Calculated properties

Zn₂Sn₂As₃N [C2], T = 600 K
functional: r2SCAN
ω at 50% κ_ph accumulation (100 nm grains): 54 cm⁻¹
ω at 90% κ_ph accumulation (100 nm grains): 112 cm⁻¹

CdGa₄P₄S [R3m], T = 600 K
functional: r2SCAN
ω at 50% κ_ph accumulation (100 nm grains): 90 cm⁻¹
ω at 90% κ_ph accumulation (100 nm grains): 153 cm⁻¹